DFT results

H-covered Ge(110) with one adatom bound to each topmost Ge, etch step (*Ge)(*GeH)2GeH + NH3(g) → (*GeH)2GeH(NH2) + *GeH (NH3 breaking the Ge-Ge back bond), 1.36 nm² supercell
functional: r2SCAN+rVV10
remark: this method missed its lab check on barriers
activation barrier (from the adsorbed state): 1.37 eV
transition-state energy (relative to the separated reactants): 1.20 eV
reverse barrier: 0.34 eV
overall barrier (largest rise from any state to a later one): 1.37 eV

NH2-terminated α-cristobalite SiO2(101) at 4.9 NH2 nm⁻², etch step (*O)3Si(NH2) + HF(g) + H2O(g) → (*O)2SiF(NH2) + *OH + H2O(g) (HF breaking the Si-O back bond, with H2O as the proton's relay), 1.63 nm² supercell
functional: RPBE//r2SCAN+rVV10
remark: r2SCAN+rVV10 missed its lab check on barriers; a lower path may exist; the surface is metastable, as it has a lower form
activation barrier (from the adsorbed state): 1.72 eV
transition-state energy (relative to the separated reactants): 0.98 eV
reverse barrier (from the adsorbed products): 0.15 eV

fluorinated (10-10)-oriented wurtzite ZnO, fluorine areal density 11.9×10¹⁴ cm⁻², ligand transfer F* + Sn(CH3)4 → CH3* + SnF(CH3)3, which hands CH3 to a top Zn atom (originally bonded to 4 F and 1 O), surface unit cell of 1.34 nm²
functional: HSE06-D3(BJ)//r2SCAN+rVV10
remark: r2SCAN+rVV10 missed its lab check on barriers; the surface is metastable, as it has a lower form
activation barrier (from the adsorbed state): 0.94 eV
transition-state energy (relative to the separated reactants): 0.39 eV
reverse barrier (from the adsorbed products): 0.81 eV

(01-12) facet of InF3, ligand transfer F* + AlCl3 → Cl* + AlFCl2, which hands Cl to a top In atom (originally bonded to 6 F), surface unit cell of 1.17 nm²
functional: rev-vdW-DF2//r2SCAN+rVV10
remark: r2SCAN+rVV10 missed its lab check on barriers; a higher saddle may lie on the way; a lower path may exist
activation barrier (from the adsorbed state): 0.59 eV
transition-state energy (relative to the separated reactants): -1.63 eV
reverse barrier (from the adsorbed products): 0.12 eV

uncovered Pt(111) surface, reaction MoCl5 → MoCl4* + Cl* (dissociative adsorption), surface cell area 1.07 nm²
functional: rev-vdW-DF2//r2SCAN+rVV10
remark: r2SCAN+rVV10 missed its lab check on barriers; its electronic state is in doubt
activation barrier (from the adsorbed state): 0.16 eV
transition-state energy (relative to the separated reactants): -2.36 eV
reverse barrier: 0.22 eV

hydroxylated monoclinic HfO2(-111), with 2.3 terminal OH, 2.3 bridging OH and 2.3 H2O per nm², reaction O-H* + Hf(NMe2)4 → O-Hf(NMe2)3* + HNMe2 (first ligand exchange), 1.31 nm² cell
functional: RPBE//r2SCAN+rVV10
remark: r2SCAN+rVV10 missed its lab check on barriers; a barrierless path may exist
activation barrier (from the adsorbed state): 0.00 eV
transition-state energy (relative to the separated reactants): 2.57 eV
reverse barrier (from the adsorbed products): 0.93 eV

Si(110), with one H on each top Si atom, etch step Br2(g) → Br (held as an anion, near the surface but with no covalent bond to it) + Br (on the site's own Si and its neighbour Si), with the surface's Si-Si (the named bond) parted (the first reaction of Br2 near the Si-Si chain bond of (*Si)(*SiH)SiBr2; once the site has reacted with 1 HBr), 1.25 nm² cell
functional: HSE06-D3(BJ)//r2SCAN+rVV10 with a ωB97M-V cluster correction
remark: r2SCAN+rVV10 missed its lab check on barriers; another bond may react more easily
activation barrier (from the adsorbed state): 0.95 eV
transition-state energy (relative to the separated reactants): 0.63 eV
reverse barrier: 0.56 eV
overall barrier (largest rise from any state to a later one): 0.95 eV

pristine InP(110), reaction PH2C(CH3)3(g) → PHC(CH3)3* + H* (dissociative adsorption; PHC(CH3)3 goes to the In atom and H to the P atom) at two top atoms that face each other across a trough (bare In and bare P), 1.47 nm² surface cell
functional: RPBE//r2SCAN+rVV10
remark: r2SCAN+rVV10 missed its lab check on barriers
activation barrier (from the adsorbed state): 0.64 eV
transition-state energy (relative to the separated reactants): 0.36 eV
reverse barrier: 0.15 eV

(100) surface of β-ZrF4, ligand transfer F* + TiBr4 → Br* + TiFBr3, which hands Br to a top Zr atom (originally bonded to 6 F), surface unit cell of 1.54 nm²
functional: RPBE//r2SCAN+rVV10
remark: r2SCAN+rVV10 missed its lab check on barriers; a higher saddle may lie on the way; the saddle may be that of another motion
activation barrier (from the adsorbed state): 0.14 eV
transition-state energy (relative to the separated reactants): 1.04 eV
reverse barrier (from the adsorbed products): -0.07 eV

clean monoclinic ZrO2(-111) surface, ligand transfer O* + BBr3 → O-BBr2* + Br*, which hands Br to a top Zr atom (originally bonded to 6 O), surface unit cell of 1.33 nm²
functional: RPBE//r2SCAN+rVV10
remark: not checked against measurements; a higher saddle may lie on the way; the ligand ends on another atom; the saddle covers only a later part of the step
activation barrier (from the adsorbed state): 0.02 eV
transition-state energy (relative to the separated reactants): -1.44 eV

H-covered InN(000-1) surface, reaction SiH2(g) + H* → SiH3* (insertion in a surface bond) at a surface N atom, 75% H coverage of the top-layer atoms, lateral cell area 1.30 nm²
functional: RPBE//r2SCAN+rVV10
remark: not checked against measurements; a higher saddle may lie on the way; a lower path may exist
activation barrier (from the adsorbed state): 3.55 eV
reverse barrier: 2.99 eV

a-Si2N2O slab carrying 1.7 NH2, 3.4 OH and 3.4 NH per nm² of surface, etch step (*NH)2(*O)SiF + HF(g) → (*NH)2SiF2 + *OH (HF breaking the Si-O back bond, with a neighbouring group of the surface as the proton's relay), Si site with initial bond lengths Si–F 1.59 Å, Si–O 1.64 Å, Si–N 1.69 and 1.71 Å, 1.64 Å bond cleaved, 1.18 nm² cell
functional: HSE06-D3(BJ)//r2SCAN+rVV10
remark: r2SCAN+rVV10 missed its lab check on barriers; its edge-sharing tetrahedra may be unusually reactive; one patch of a glass that a learned potential made; one site of one small amorphous model; the surface is metastable, as it has a lower form
activation barrier (from the adsorbed state): 1.92 eV
transition-state energy (relative to the separated reactants): 1.01 eV
reverse barrier: 1.62 eV
overall barrier (largest rise from any state to a later one): 1.92 eV

bare β-Ga2O3(010), ligand transfer O* + NbCl5 → O-NbCl4* + Cl*, which hands Cl to a top Ga atom (originally bonded to 3 O), 1.37 nm² cell
functional: r2SCAN+rVV10
remark: not checked against measurements; a barrierless path may exist; a higher saddle may lie on the way; the surface is metastable, as it has a lower form
activation barrier (from the adsorbed state): 0.00 eV
transition-state energy (relative to the separated reactants): -3.64 eV

GeS2 in non-crystalline form, reaction S-S + H2 → S-H + H-S of one molecule with one S-S bond, averaged over 2 representative bonds
functional: r2SCAN+rVV10
remark: barely checked against measurements; a learned potential made the glass; probably about 0.2 eV too low, to judge by coupled cluster on molecules; many such bonds gave no path
activation barrier (from the molecule's lowest state beside the bond): 2.03 eV

Ta2O5 in non-crystalline form, reaction Ta-O + CH3OH → Ta-OCH3 + H-O of one molecule with one Ta-O bond, one representative bond, d(Ta–O) = 2.03 Å, forming ∠Ta–O–Ta = 130° and 135°, attacked Ta bound to 6 O, leaving O to 3 Ta
functional: rev-vdW-DF2 on r2SCAN+rVV10 geometries
remark: barely checked against measurements; a learned potential made the glass; other bonds change too; probably about 0.2 eV too low, to judge by coupled cluster on molecules; the search is unsure in glasses with a metal; includes the molecule's move from another atom, where it may react more easily; the attacked bond doesn't fully break
activation barrier (from the molecule's lowest state beside the bond): 1.47 eV

otherwise clean GaAs(110) surface, reaction C2H5* + H* → C2H6(g) (recombinative desorption) at two top atoms that face each other across a trough (Ga-C2H5 and As-H), surface cell area 1.35 nm²
functional: ωB97M-V//r2SCAN+rVV10
remark: r2SCAN+rVV10 missed its lab check on barriers
activation barrier: 1.37 eV
reverse barrier (from the adsorbed products): 2.23 eV

otherwise clean AlSb(110), reaction H2(g) + Cl* → H* + HCl(g) (exchange with a surface group; the molecule's H atom bonds to the surface group's Cl atom, and the rest of the molecule stays on the surface) at a surface Al atom, a neighbouring Sb bears H, 1.61 nm² cell
functional: ωB97M-V//r2SCAN+rVV10
remark: not checked against measurements
activation barrier (from the start of the path): 2.05 eV
transition-state energy (relative to the separated reactants): 1.89 eV
overall barrier (largest rise from any state to a later one, desorption included): 2.05 eV

a-Si3N4 surface at coverages of 4.3 nm⁻² for NH2 and 4.3 nm⁻² for NH, etch step (*N)3SiF + HCl(g) → (*N)2SiClF + *NH (HCl breaking the Si-N back bond), fourfold-coordinated Si, initially 1.60 Å from F and 1.73/1.76/1.78 Å from its N neighbors, 1.73 Å bond dissociates, 1.16 nm² simulation cell
functional: RPBE//r2SCAN+rVV10
remark: r2SCAN+rVV10 missed its lab check on barriers; a higher saddle may lie on the way; a lower path may exist; a proton is already shared or passed in the adsorbed state; its edge-sharing tetrahedra may be unusually reactive; one patch of a glass that a learned potential made; one site of one small amorphous model; the surface is metastable, as it has a lower form
activation barrier (from the adsorbed state): 1.41 eV

otherwise clean GaN(10-10) surface, reaction N2H4(g) + Cl* → N2H3* + HCl(g) (exchange with a surface group; the molecule's H atom bonds to the surface group's Cl atom, and the rest of the molecule stays on the surface) at a surface Ga atom, H adsorbed on a neighbouring N atom, 1.32 nm² slab cell
functional: HSE06-D3(BJ)//r2SCAN+rVV10
remark: not checked against measurements; a lower path may exist; the products lie above the transition state; the saddle covers only part of the step; the saddle may be that of another motion
activation barrier (from the adsorbed state): 1.74 eV
transition-state energy (relative to the separated reactants): -0.55 eV
overall barrier (largest rise from any state to a later one, desorption included): 2.83 eV

otherwise H-covered Si(001)-2×1, with one P atom just under the site, reaction SiH2Cl2(g) → SiH2Cl* + Cl* (dissociative adsorption) at the two atoms of one dimer (bare Si and bare Si), 2.36 nm² cell
functional: RPBE//r2SCAN+rVV10
remark: r2SCAN+rVV10 missed its lab check on barriers; a lower path may exist
activation barrier (from the adsorbed state): 0.36 eV

clean Si0.5Ge0.5(001)-(2×1), coherently strained to the Si lattice constant (−2.0%), reaction S (adatom) + Si (top layer) → S (top layer) + Si (adatom) (an adatom's exchange into the top layer), surface cell area 2.36 nm²
functional: RPBE//r2SCAN+rVV10
remark: not checked against measurements; its electronic state is in doubt; one random arrangement of the alloy
activation barrier: 1.57 eV
reverse barrier: 1.14 eV

uncovered Ta(110) surface, reaction SiH3* → SiH2* + H* (further dissociation; following SiH4 → SiH3* + H*; the grafted Si is bonded to three Ta of the surface), surface cell area 1.23 nm²
functional: rev-vdW-DF2//r2SCAN+rVV10
remark: not checked against measurements
activation barrier: 0.07 eV
reverse barrier: 0.58 eV

H/Ge(001)-(2×1), H-covered everywhere but the reaction site, reaction F* + H* → HF(g) (recombinative desorption) at neighbouring atoms of two dimers in one row (Ge-F and Sn-H), surface cell area 2.56 nm²
functional: r2SCAN+rVV10
remark: this method missed its lab check on barriers
activation barrier: 1.58 eV
reverse barrier (from the adsorbed products): 0.32 eV
overall barrier (largest rise from any state to a later one, desorption included): 1.62 eV

bare TiN(100), reaction ZnEt* → Zn* + Et* (further dissociation; following ZnEt2 → ZnEt* + Et*; the grafted Zn is bonded to one N of the surface), 1.16 nm² cell
functional: rev-vdW-DF2//r2SCAN+rVV10
remark: not checked against measurements
activation barrier (from the start of the path): 0.03 eV
reverse barrier: 0.20 eV